Simulation summary

## Sr$_{2}$Rh (Fm-3m)
r²SCAN results
Im ε$_{inter}$ at ħω = 0.5 eV: 0.00
Im ε$_{inter}$ at ħω = 0.75 eV: 0.10
Im ε$_{inter}$ at ħω = 1 eV: 1.8
Im ε$_{inter}$ at ħω = 1.25 eV: 17
Im ε$_{inter}$ at ħω = 1.5 eV: 31
Im ε$_{inter}$ at ħω = 2 eV: 14